Simulation summary

With DFT-r2SCAN, we obtain for a neutral Ga antisite on the Pt site in GaPt2Ti3 (space group No. 123) (supercell size: 24 atoms) a mean density of states in a window of roughly ±0.4 eV centred on EF of 0.876 states/eV per atom.
Calculations on a neutral Ba vacancy defect (site 3 of 3) in Nb4Ba3KO12 (space group No. 123) (supercell size: 40 atoms) with HSEsol yield a mean density of states in a window of roughly ±0.4 eV centred on EF of 0.166 states/eV per atom.
With r²SCAN+D3(BJ)+SOC, we obtain for Mo5Ag2 (space group I4/mmm) a mean density of states in a window of roughly ±0.4 eV centred on EF of 0.784 states/eV per atom.
Calculations on O at the B position in AlB2-type TaB2 (site fraction 1/16) with DFT-HSE06 yield a mean density of states in a window of roughly ±0.4 eV centred on EF of 0.216 states/eV per atom.
Calculations on CrMo2NbN4 (space group No. 156) with DFT-HSE06 yield a mean density of states in a window of roughly ±0.4 eV centred on EF of 0.381 states/eV per atom.
With HISS, we obtain for a neutral Ar interstitial in Ga2GeBi (space group I-42d) (32-atom cell) a mean density of states in a window of roughly ±0.4 eV centred on EF of 0.262 states/eV per atom.
Calculations on Ag3CaSrBaO6 (space group No. 8) with DFT-HSE06 yield a mean density of states in a window of roughly ±0.4 eV centred on EF of 0.125 states/eV per atom, a Hill-averaged shear modulus GH of 31.76 GPa, a Young's modulus (Voigt–Reuss–Hill average) of 85.26 GPa, a frequency of the highest optical mode at Γ in the computed cell of 545.2 cm^-1, a polycrystalline Poisson's ratio ν (Hill average) of 0.342 and a longitudinal acoustic velocity (polycrystalline average) of 4.602 km/s.
With DFT-r2SCAN, we obtain for Ge at the Ga position in GaPt2Ti (space group No. 59) (site fraction 1/8) a mean density of states in a window of roughly ±0.4 eV centred on EF of 0.522 states/eV per atom.
With DFT-r2SCAN, we obtain for Ga substituting for Ge in Fe3Ge (space group Pm-3m) (1 in 8) a mean density of states in a window of roughly ±0.4 eV centred on EF of 0.459 states/eV per atom, a spin polarisation in the vicinity of the Fermi level of -4.11 %, a net spin magnetic moment per cell of 61.85 μ_B and a largest local magnetic moment (spin contribution) of 2.726 μ_B.
With DFT-HSE06, we obtain for Ge at the C position in GaTi2C MAX phase (space group No. 194) (site fraction 1/8) a mean density of states in a window of roughly ±0.4 eV centred on EF of 0.291 states/eV per atom.
Calculations on ZnCu3Mg2 (space group No. 194) with r²SCAN+D4 yield a mean density of states in a window of roughly ±0.4 eV centred on EF of 0.330 states/eV per atom.
Calculations on Mo substituting for Zr in Ba2ScZrO6 (space group Fm-3m) (1 in 4) with DFT-HSE06 (remark: doubtful) yield a mean density of states in a window of roughly ±0.4 eV centred on EF of 0.190 states/eV per atom.
Calculations on a neutral Ru vacancy defect (site 2 of 8) in ordered W0.75Mo0.25Ru3 (space group No. 25) (supercell size: 32 atoms) with DFT-PBEsol yield a mean density of states in a window of roughly ±0.4 eV centred on EF of 0.975 states/eV per atom.
Calculations on As at the Cr position in Cu3Au-type Pt3Cr (site fraction 1/8) with DFT-PBEsol yield a mean density of states in a window of roughly ±0.4 eV centred on EF of 1.098 states/eV per atom, a spin polarisation in the vicinity of the Fermi level of 54.09 %, a net spin magnetic moment per cell of 19.41 μ_B and a largest local magnetic moment (spin contribution) of 2.745 μ_B.
Calculations on La at the Ca position in Ga4CuPt3Ca2 (space group No. 115) (site fraction 1/8) with DFT-PBEsol yield a mean density of states in a window of roughly ±0.4 eV centred on EF of 0.493 states/eV per atom.
With r²SCAN+SOC, we obtain for a neutral Se vacancy defect (next to 1 Ag and 3 In) in In4AgSbSe8 (space group No. 160) (supercell size: 28 atoms) a mean density of states in a window of roughly ±0.4 eV centred on EF of 0.209 states/eV per atom.
With SCAN+rVV10, we obtain for BeAg2SnTe4 (space group I-42m) (remark: doubtful: the average over energy may be far from the value at the Fermi level itself, and can even change the other way) a mean density of states in a window of roughly ±0.4 eV centred on EF of 0.217 states/eV per atom.
With DFT (LDA), we obtain for a neutral Sn vacancy defect (site 1 of 3) in ordered Sn0.1875Ge0.8125 (space group No. 8) (supercell size: 48 atoms) a mean density of states in a window of roughly ±0.4 eV centred on EF of 0.161 states/eV per atom.
Calculations on PdNb2Zr2 (space group No. 139) with optB88-vdW yield a mean density of states in a window of roughly ±0.4 eV centred on EF of 0.915 states/eV per atom.
With DFT-r2SCAN, we obtain for a neutral Ag vacancy defect (12-fold site) in Ag4HfMg5 (space group No. 123) (supercell size: 40 atoms) a mean density of states in a window of roughly ±0.4 eV centred on EF of 0.443 states/eV per atom.
With WC, we obtain for Al4Zn3Sr2Si (space group No. 115) a mean density of states in a window of roughly ±0.4 eV centred on EF of 0.320 states/eV per atom.
Calculations on Ti4Ge2AlPb (space group No. 10) with DFT-PBEsol yield a mean density of states in a window of roughly ±0.4 eV centred on EF of 0.572 states/eV per atom.
With DFT-HSE06, we obtain for ordered Ba0.5Ca0.5Au (space group No. 123) a mean density of states in a window of roughly ±0.4 eV centred on EF of 0.585 states/eV per atom.
Calculations on a neutral Sc vacancy defect (next to 4 Ga and 4 Zn) in GaZn2Sc3 (space group No. 123) (supercell size: 24 atoms) with DFT-PBEsol yield a mean density of states in a window of roughly ±0.4 eV centred on EF of 0.796 states/eV per atom.
Calculations on Si substituting for Ge in Ca3PdIn3Ge2 (space group P31m) (1 in 6) with HSEsol (remark: doubtful: the k-mesh, or the interpolation on it, may be too coarse) yield a mean density of states in a window of roughly ±0.4 eV centred on EF of 0.245 states/eV per atom.
With DFT-PBEsol, we obtain for a neutral Ba interstitial in Ba2Al (space group I4/mmm) (27-atom cell) a mean density of states in a window of roughly ±0.4 eV centred on EF of 0.940 states/eV per atom.
Calculations on Ba3RuPd4Au4 (space group P2) with DFT-r2SCAN yield a mean density of states in a window of roughly ±0.4 eV centred on EF of 0.576 states/eV per atom.
With DFT-r2SCAN, we obtain for Sc3Pd2AlGa3 (space group P-6) a mean density of states in a window of roughly ±0.4 eV centred on EF of 0.372 states/eV per atom.
Calculations on a substitutional Pt impurity (site 2 of 2) in Au (space group No. 12) (site fraction 1/27) with r²SCAN+D3(BJ)-ATM (remark: doubtful) yield a mean density of states in a window of roughly ±0.4 eV centred on EF of 0.240 states/eV per atom.
With TM, we obtain for neutral interstitial Zr in Al2Zr6P (space group No. 189) (supercell size: 27 atoms) a mean density of states in a window of roughly ±0.4 eV centred on EF of 0.860 states/eV per atom.
Calculations on Pd substituting for Cu in Zr4CuAs (space group P4/mcc) (1 in 4) with GAM yield a mean density of states in a window of roughly ±0.4 eV centred on EF of 0.894 states/eV per atom.
Calculations on Co8FeRu5Ni2 (space group I-42m) with DFT-PBEsol yield a mean density of states in a window of roughly ±0.4 eV centred on EF of 1.456 states/eV per atom, a spin polarisation in the vicinity of the Fermi level of -11.54 %, a largest local magnetic moment (spin contribution) of 1.527 μ_B and an E_mix (ref. Co4Fe3Ni and Co4Ru3Ni, both P-4m2) of 12.79 meV per atom.